Simulation summary

Task: estimate the r²SCAN (VASP, unrelaxed) result for an amorphous Ti0.33(Si,Ge)0.67 contact to Si0.5Ge0.5 (sample 2) with one Ge atom in the film (site 1, coordinated to 1 Ti and 4 Ge) replaced by Sb.
Answer: dopant segregation energy referenced to the bulk -1.25 eV and electron injection barrier shift -0.208 eV

Q: What does r²SCAN (VASP, unrelaxed) give for the sulfur dopant replacing silicon at site 8 of atomic plane 4 (coordinated by 4 Si) at the interface between silicon and amorphous Ti0.50Si0.50, wide sample 7?
A: The dopant segregation energy referenced to the bulk is -0.44 eV and the electron injection barrier shift is -0.552 eV.

Q: What does HSE06 + spin-orbit coupling give for the boron dopant replacing silicon at site 1 of atomic plane 5 (coordinated by 4 Si) at the interface between silicon and amorphous Ti0.50Si0.50, wide sample 1?
A: The dopant segregation energy referenced to the bulk is -1.04 eV and the electron injection barrier shift is 0.502 eV.

Q: What does HSE06 + spin-orbit coupling give for Si-site Al at the junction of amorphous Ti0.50(Si,Ge)0.50 with Si0.5Ge0.5 (wide sample no. 7, plane 2, site no. 1, local environment: 2 Ge, 2 Si)?
A: The dopant segregation energy referenced to the bulk is -0.92 eV and the electron injection barrier shift is 0.141 eV.

Q: What does HSE06 (our DFT code, unrelaxed, k points: 2) give for Ga-doped a-Co0.50Si0.50/Si contact sample 1 (dopant on Si site 4, layer 2, coordination: 2 Co + 3 Si)?
A: The dopant segregation energy referenced to the bulk is -0.78 eV and the electron injection barrier shift is 0.01 eV.

Task: estimate the HSE06 + spin-orbit coupling result for an amorphous Ti0.50(Si,Ge)0.50 contact on Si0.5Ge0.5 (sample 17) with As next to 3 Ti, 2 Ge and 2 Si atoms at void site 3 of the film.
Answer: dopant segregation energy referenced to the bulk -0.84 eV and electron injection barrier shift 0.153 eV

Task: estimate the r²SCAN (VASP, unrelaxed, k points: 4) result for P-doped a-Zr0.50Si0.50/Si contact sample 2 (dopant on Si site 2, layer 2, coordination: 1 Zr + 4 Si).
Answer: dopant segregation energy referenced to the bulk -0.47 eV and electron injection barrier shift -0.192 eV

Task: estimate the HSE06 + spin-orbit coupling result for Sb substituting for Si in plane 4 (site 1, 4 Si neighbors) at the a-Ti0.50Si0.50/Si interface, sample 14.
Answer: dopant segregation energy referenced to the bulk -0.42 eV and electron injection barrier shift -0.512 eV

Q: What does HSE06 + spin-orbit coupling give for P substituting for Si in plane 2 (site 1, 4 Si neighbors) at the a-Ti0.50Si0.50/Si interface, sample 1?
A: The dopant segregation energy referenced to the bulk is -0.71 eV and the electron injection barrier shift is -0.186 eV.

Q: What does HSE06 + spin-orbit coupling give for the C-on-Ge defect in atomic layer 3 (site 3, next to 2 Ge and 2 Si atoms) of the Si0.5Ge0.5/amorphous Ti0.62(Si,Ge)0.38 junction, sample 1?
A: The dopant segregation energy referenced to the bulk is -0.03 eV and the electron injection barrier shift is -0.085 eV.

Task: estimate the HSE06 + spin-orbit coupling result for the C-doped a-Ti0.33Si0.67/Si contact (sample 1, dopant on Si site 12 in the film, coordination 4 Ti + 4 Si).
Answer: dopant segregation energy referenced to the bulk -0.26 eV and electron injection barrier shift 0.078 eV

Q: What does r²SCAN (VASP, relaxed, k points: 4) give for As for Si in plane 2 (site 1, with 4 Si as neighbours) at a contact of amorphous Ni0.50Si0.50 on Si, sample 3?
A: The dopant segregation energy referenced to the bulk is -0.9 eV, the electron injection barrier shift is -0.549 eV and the excess volume introduced by the dopant is 1.46 Å^3.

Task: estimate the HSE06 + spin-orbit coupling result for Sn-doped a-Mo0.33Si0.67/Si contact sample 1 (dopant on Si site 2, layer 1, coordination: 2 Mo + 3 Si).
Answer: dopant segregation energy referenced to the bulk -0.71 eV and electron injection barrier shift 0.241 eV

Task: estimate the HSE06 + spin-orbit coupling result for P substituting for Si in plane 2 (site 1, 4 Si neighbors) at the a-Co0.50Si0.50/Si interface, sample 2.
Answer: dopant segregation energy referenced to the bulk -1.01 eV and electron injection barrier shift -0.430 eV

Q: What does HSE06 + spin-orbit coupling give for B substituting for Si in plane 2 (site 2, 4 Si neighbors) at the a-Hf0.50Si0.50/Si interface, sample 1?
A: The dopant segregation energy referenced to the bulk is -0.88 eV and the electron injection barrier shift is 0.421 eV.

Q: What does r²SCAN (VASP, relaxed, k points: 4, spin orbit: False) give for In for Si in plane 3 (site 4, with 4 Si as neighbours) at a contact of amorphous Ti0.33Si0.67 on Si, sample 2?
A: The dopant segregation energy referenced to the bulk is -0.87 eV, the electron injection barrier shift is 0.295 eV and the excess volume introduced by the dopant is 4.04 Å^3.

Q: What does HSE06 (VASP, unrelaxed, k points: 2) give for Ga-doped a-Ti0.50Si0.50/Si contact sample 14 (dopant on Si site 3, layer 2, coordination: 2 Ti + 4 Si)?
A: The dopant segregation energy referenced to the bulk is -1.61 eV and the electron injection barrier shift is 0.170 eV.

Task: estimate the r²SCAN (our DFT code, on VASP's structure, cutoff ev: 520) result for the Se-doped a-Ni0.50Ge0.50/Ge contact (sample 3, dopant on Ge site 2 in the film, coordination 2 Ni + 3 Ge).
Answer: dopant segregation energy referenced to the bulk -1.59 eV and electron injection barrier shift -0.131 eV

Task: estimate the HSE06 + spin-orbit coupling result for Se-doped a-Ti0.50Si0.50/Si contact sample 11 (dopant on Si site 3, layer 1, coordination: 6 Ti + 2 Si).
Answer: dopant segregation energy referenced to the bulk -2.15 eV and electron injection barrier shift -0.041 eV

Q: What does r²SCAN (VASP, relaxed, k points: 3) give for the arsenic dopant replacing silicon at site 6 of atomic plane 4 (coordinated by 4 Si) at the interface between silicon and amorphous Ti0.50Si0.50, wide sample 6?
A: The dopant segregation energy referenced to the bulk is -0.45 eV, the electron injection barrier shift is -0.374 eV and the excess volume introduced by the dopant is 1.39 Å^3.

Q: What does r²SCAN (our DFT code, on VASP's structure) give for Ga for Si in plane 2 (site 2, with 2 Ge and 2 Si as neighbours) at a contact of amorphous Ni0.50(Si,Ge)0.50 on Si0.5Ge0.5, sample 1?
A: The dopant segregation energy referenced to the bulk is -0.31 eV and the electron injection barrier shift is 0.282 eV.

Task: estimate the HSE06 + spin-orbit coupling result for the Ga dopant occupying Si site 1 in layer 3 of an amorphous Ti0.50(Si,Ge)0.50 contact to Si0.5Ge0.5 (2 Ge and 2 Si nearest neighbors, sample 3).
Answer: dopant segregation energy referenced to the bulk -0.65 eV and electron injection barrier shift 0.239 eV

Q: What does r²SCAN (our DFT code, on VASP's structure) give for Al for Si in plane 2 (site 3, with 4 Si as neighbours) at a contact of amorphous Zr0.50Si0.50 on Si, sample 1?
A: The dopant segregation energy referenced to the bulk is -0.58 eV and the electron injection barrier shift is 0.271 eV.

Task: estimate the HSE06 + spin-orbit coupling result for Sn for Si in plane 1 (site 1, with 3 Ti and 3 Si as neighbours) at a contact of amorphous Ti0.50Si0.50 on Si, sample 11.
Answer: dopant segregation energy referenced to the bulk -0.42 eV and electron injection barrier shift 0.011 eV